At the r²SCAN+rVV10 level, the reaction O-H* + Zr(NEt2)4 → O-Zr(NEt2)3* + HNEt2 (first ligand exchange) on hydroxylated monoclinic ZrO2(-111) surface bearing 4.5 bridging OH per nm² (1.33 nm² cell) shows a highest occupied orbital energy E_HOMO of the unreacted slab (vacuum level at zero) of -6.53 eV, an energy of the slab's lowest unoccupied state relative to the vacuum level before reaction of -2.10 eV and a Δμ⊥ per cell (TS minus unreacted surface, positive toward vacuum) of 0.19 e Å.
According to r²SCAN+rVV10, the etch step (*Si)GeBr3 + Br2(g) → *SiBr + GeBr4(g) (Br2 breaking the last Ge-Si back bond) on (111) surface of silicon with every outermost atom terminated by a single hydrogen atom (1.15 nm² cell) (remark: its k-points omit Γ, so the gap may be too wide) has a slab valence band maximum (VBM) including surface states, relative to vacuum, before reaction of -5.66 eV, a slab LUMO energy vs. vacuum before the reaction step of -4.23 eV, a vacuum-aligned highest occupied level of the product slab, free of gaseous products of -5.25 eV and an E_LUMO − E_vac of the slab (after the step, any gaseous product desorbed) of -3.82 eV.
At the r²SCAN+rVV10 level, the etch step (*O)SiF3 + CH3F(g) → *OCH3 + SiF4(g) (CH3F breaking the last Si-O back bond; once the site has reacted with 1 HF) on α-quartz SiO2(0001) surface with 9.7 F atoms/nm² (1.44 nm² cell) (remark: one edge is a state of the slab's back) shows a slab valence band maximum (VBM) including surface states, relative to vacuum, before reaction of -9.24 eV and a slab LUMO energy vs. vacuum before the reaction step of -2.67 eV.
At the r²SCAN+rVV10 level, the reaction N-Zr(NH2)2(NMe2)* + NH3 → N-Zr(NH2)3* + HNMe2 (co-reactant's ligand exchange; following N-H* + Zr(NMe2)4 → N-Zr(NMe2)3* + HNMe2 and then N-Zr(NMe2)3* + NH3 → N-Zr(NH2)(NMe2)2* + HNMe2 and then N-Zr(NH2)(NMe2)2* + NH3 → N-Zr(NH2)2(NMe2)* + HNMe2; the grafted Zr is bonded to one N, one NH and one NH2 of the surface) on β-phase Si3N4(0001) at coverages of 6.0 NH2 nm⁻² and 6.0 NH nm⁻² (1.50 nm² cell) shows a highest occupied orbital energy E_HOMO of the unreacted slab (vacuum level at zero) of -4.61 eV, an energy of the slab's lowest unoccupied state relative to the vacuum level before reaction of -0.97 eV and a Δμ⊥ per cell (TS minus unreacted surface, positive toward vacuum) of -0.02 e Å.
According to r²SCAN+rVV10, the etch step (*Ge)2(*GeH)Ge(OH) + HF(g) → (*Ge)2GeF(OH) + *GeH2 (HF breaking the Ge-Ge dimer bond) on Ge(100)-(2×1), with one H on each dimer atom (1.28 nm² cell) (remark: its k-points omit Γ, so the gap may be too wide) has a slab valence band maximum (VBM) including surface states, relative to vacuum, before reaction of -4.93 eV and a slab LUMO energy vs. vacuum before the reaction step of -3.55 eV.
According to r²SCAN+rVV10, the reaction WCl5 → WCl4* + Cl* (dissociative adsorption) on bare α-Al2O3(0001) (1.37 nm² cell) has a highest occupied orbital energy E_HOMO of the unreacted slab (vacuum level at zero) of -6.70 eV, an energy of the slab's lowest unoccupied state relative to the vacuum level before reaction of -1.34 eV and a Δμ⊥ per cell (TS minus unreacted surface, positive toward vacuum) of -0.56 e Å.
According to r²SCAN+rVV10, the reaction H2(g) + CH3* → H* + CH4(g) (exchange with a surface group; the molecule's H atom bonds to the surface group's C atom, and the rest of the molecule stays on the surface) at a surface Ga atom on GaP(110) slab, otherwise clean (a neighbouring P bears H, 1.25 nm² cell) (remark: its k-points omit Γ, so the gap may be too wide) has a highest occupied orbital energy E_HOMO of the unreacted slab (vacuum level at zero) of -5.62 eV, an energy of the slab's lowest unoccupied state relative to the vacuum level before reaction of -3.71 eV and a vacuum-aligned highest occupied eigenvalue of the slab in the final state without any gas-phase product of -5.75 eV.
At the r²SCAN+rVV10 level, the reaction NH3 → NH2* + H* (dissociative adsorption) on bare wurtzite ZnO(10-10) (1.34 nm² cell) shows a highest occupied orbital energy E_HOMO of the unreacted slab (vacuum level at zero) of -5.91 eV, an energy of the slab's lowest unoccupied state relative to the vacuum level before reaction of -4.68 eV and a Δμ⊥ per cell (TS minus unreacted surface, positive toward vacuum) of 0.21 e Å.
At the r²SCAN+rVV10 level, the etch step *GeF + HF(g) → *GeF-F + H (on 1 O) (HF splitting its H-F bond) on GeO2(110) (rutile) with a fluorinated surface of 5.6 terminal and 5.6 bridging F per square nanometre (1.07 nm² cell) (remark: sensitive to the slab's thickness) shows a slab valence band maximum (VBM) including surface states, relative to vacuum, before reaction of -9.76 eV and a slab LUMO energy vs. vacuum before the reaction step of -7.01 eV.